Simulation summary

## clinocervantite (SbO$_{2}$)
r²SCAN+rVV10 results
formation energy: -1.57 eV per atom
observed: Sb2O4 (phase not stated): formation enthalpy -209.8 kcal/mol (calorimetry)

## K2PdAs (Cmcm)
r²SCAN+rVV10 results
formation energy: -0.48 eV per atom

## CaCd3Ge4P8 (P-4)
r²SCAN results
formation energy: -0.24 eV per atom

## Ga$_{4}$FeScSi (No. 123)
r²SCAN results
formation energy: -0.27 eV per atom

## GaAgCs$_{2}$F$_{6}$ (No. 166)
r²SCAN+rVV10 results
formation energy: -2.73 eV per atom

## ZrZnO$_{3}$ (No. 161)
r²SCAN results
formation energy: -2.81 eV per atom

## Mg3MoO6 (R3)
BEEF-vdW results
formation energy: -2.44 eV per atom

## BaPd2P4 (I4/mmm)
r²SCAN results
formation energy: -0.76 eV per atom